First-principles data

Compound  Space group  Case  Functional  Remark  Result
La₂GaAl₂Sn  P6̄m2  -  r²SCAN  -  volume 26 Å³/atom
BaYPd₄  F4̄3m  -  GGA-PBEsol  -  density of states within about 0.2 eV of the Fermi level 0.627 states/eV per atom
Ca₂HfBiO₆  P2₁/c  -  mBEEF  doubtful: it includes the strain energy of another functional's geometry  formation energy -2.8 eV/atom
HMnOCl  Cmc2₁  -  PBEsol+U  doubtful: differences from other cells or methods may come from unequal k-meshes, smearings or other settings  largest spin moment on one atom 4.721 μB
BaBiCuS₃  Cmcm  -  MACE-MPA-0 (machine-learned potential)  -  volume 25 Å³/atom
EuAg₄Sn  F4̄3m  -  HSE  -  largest spin moment on one atom 6.711 μB
LuNi₃Si₂  P6/mmm  -  r²SCAN  -  volume 13 Å³/atom
Li₂SiSeO₆  R3  using the Li₂SiTeO₆ cell parameters  HSE  -  mean distance to the nearest neighbour 1.854 Å; mean distance from the Se site to its 6 nearest neighbours 1.817 Å